{"compound": "hexagonal close-packed lithium", "system": "uniaxial strain ∥ [0001]: -3%", "expt.": "unstrained Li (hcp, P63/mmc): a = 3.103 Å (78 K, X-ray diffraction)", "method": "DFT (PBEsol)", "remark": "doubtful: the k-mesh, or the interpolation on it, may be too coarse", "lattice constant a [Å]": 3.060, "lattice constant c [Å]": 4.925, "mean distance to the nearest neighbour [Å]": 3.031, "shortest distance from Li to its first shell of neighbours [Å]": 3.031, "longest distance from Li to its first shell of neighbours [Å]": 3.060, "mean transverse strain [%]": 0.896}